DFT results

At the PBEsol on HSE06 geometries level, a vacancy of Ge next to interstitial H in rutile GeO2 (space group P42/mnm) (charge -2, spin 1/2, about Cs symmetry, nucleus: Ge with 6 O at 1.78 to 1.95 Å, 3.37 Å from the atom with the most spin, mean of 2 alike) shows an e²qQ/h of ⁷³Ge of 39.8 MHz and a spin density integrated over the atom's Voronoi cell of -0.001 electrons.